Computed values

ωB97M-V//ωB97X-D3(BJ) gives the dissociation of CH₃F into CH₃ and F in the gas phase (remark: not checked against measurements) an energy required to break the bond at T = 0 K of 4.72 eV. ωB97M-V//r²SCAN+rVV10 gives HfCp2Me2 adsorbed on Si(100)-(2×1), with one OH and one H on each dimer, and every OH on the same side of the row (molecular adsorption, coverage 0.85 nm⁻²) (remark: not checked against measurements) an Ead (negative values indicate attraction to the surface) of -0.86 eV. harmonic transition-state theory on optB88-vdW//rev-vdW-DF2 predicts that the dissociation step *CH₂CHCHCO → *CH₂CHCH + *CO on the (211) facet of Ir (remark: the same calculation in rev-vdW-DF2 missed its lab check on barriers; the saddle is mainly another motion than the bond's breaking) has a log10 of the rate constant of the forward reaction in s⁻¹ at 200 °C of 9.2, a log10 of the rate constant of the forward reaction in s⁻¹ at 300 °C of 9.7, a log10 of the rate constant of the forward reaction in s⁻¹ at 400 °C of 10.1, a log10 of the reverse rate constant in s⁻¹ at 300 °C, per site at unit coverages of -0.4 and a log10 of the fraction of gas-phase collisions with the surface that lead to reaction at 300 °C of 0.0. GGA-PBEsol gives N_i in a stack of amorphous Al₂O₃ between Mo(110) electrodes at 6.2 excess O per square nanometre (1.3 Å from the outermost atomic plane of the electrode at interface 1, 8.9×10¹³ cm⁻²) (remark: one site in one model; the defect moves or rebonds away from this site; only its sign was checked against measurements) a Δφbn (positive if EWF rises) of 0.32 eV. GGA-PBEsol predicts that the band of the Si-N stretch of NH2 bonded to Si (mixed with the motion of the slab's own bonds; one mode per cell) at the reacting site before the step Mo(CO)6 → Mo(CO)5* + CO on β-Si₃N₄(0001) with surface densities of 6.0 nm⁻² for NH₂ and 6.0 nm⁻² for NH (cell area 1.5 nm²) (remark: not checked against measurements) has an out-of-plane IR intensity per cell of 5.6 km/mol. ωB97M-V/SMD//B3LYP-D4 gives the aqueous oxidation of the Si-Si bond of Si(GeH3)(SiH3)(OH)-SiH3 (a cluster model of SiGe) by HO2⁻ (3 more waters included explicitly, 1 mol dm⁻³ etchant, oxidation proceeds stepwise) (remark: this method missed its lab check) an electronic energy of the entrance-channel complex relative to the separated-reactant asymptote of -73.8 kJ mol⁻¹, an electronic energy ΔE of the first TS (formation of the silicon-oxygen bond) with the isolated reactants as zero of -46.6 kJ mol⁻¹, an electronic energy of the intermediate adduct with respect to the isolated reactants of -69.7 kJ mol⁻¹, an electronic energy of the second transition state relative to the separated reactants (Si-O forms, Si-Si breaks, O-O breaks and H transfer) of -47.8 kJ/mol and an electronic energy of the product complex relative to the isolated reactants of -592.3 kJ mol⁻¹. PW6B95-D3(BJ)//ωB97X-D3(BJ) gives the gas-phase protolysis ScCp3 + HCOOH → Sc(HCOO)Cp2 + CpH (remark: the same calculation in ωB97M-V missed its lab check on activation energies) a H(TS) − H(separated reactants) at 298 K on the singlet (S = 0) surface of -43.3 kJ mol⁻¹. PBE0-D3(BJ)//ωB97X-D3(BJ) predicts that the gas-phase dissociative electron attachment e⁻ + HfCpCl3 → HfCl3 + Cp⁻ (remark: not checked against measurements) has a thermochemical reaction threshold ΔE(0 K) of 2.71 eV. B2GP-PLYP-D3(BJ)//ωB97X-D3(BJ) predicts that the gas-phase dissociative electron attachment e⁻ + i-C4H10 → iBu⁻ + H (parent molecule: isobutane) (remark: not checked against measurements) has a thermochemical reaction threshold ΔE(0 K) of 4.24 eV. transition-state theory on optB88-vdW//r²SCAN+rVV10 gives the reaction Ru(tmm)(CO)3 → Ru(tmm)(CO)2* + CO (Ru(tmm)(CO)3 = tricarbonyl(trimethylenemethane)ruthenium) at a full inhibitor layer of acetic acid (bound by AcOH + OH* → C2H3O2* + H2O; 4.5 per nm²), less one molecule per cell, on hydroxylated monoclinic ZrO2(-111), with 4.5 bridging OH per nm² (1.33 nm² cell, gas at 10 Pa) (remark: not checked against measurements; no saddle was found; the products lie above the transition state; with estimated vibrations) a log10 of the fraction of impinging molecules that react at 250 °C of -13.2. transition-state theory on optB88-vdW//r²SCAN+rVV10 predicts that MoOCl4 adsorbed on a full inhibitor layer of ethanol (bound by EtOH + OH* → C2H5O* + H2O; 5.4 per nm²) on amorphous Al₂O₃ with 7.2 OH/nm² (1.11 nm² supercell) (remark: not checked against measurements; one patch of a glass that a learned potential made; the slab has a lower form; with estimated vibrations) has a log10(k_des/s⁻¹) for molecular desorption at 250 °C of 11.0, a log10(k_des/s⁻¹) for molecular desorption at 400 °C of 12.2 and a log10(k_des/s⁻¹) for molecular desorption at 550 °C of 13.0. ωB97X-D3(BJ) gives gaseous ZrCpMe3⁺ (doublet, cation of: (cyclopentadienyl)trimethylzirconium) a Hirshfeld atomic charge of Zr of 0.69 e, a total Hirshfeld charge of the cyclopentadienyl group of 0.22 e, a least positive partial charge on a single methyl ligand from Hirshfeld population analysis of -0.11 e, a max. Hirshfeld charge on one Me ligand of 0.31 e, a Hirshfeld spin density on Zr of 0.14 and a Hirshfeld spin population of the cyclopentadienyl (Cp) group of 0.03.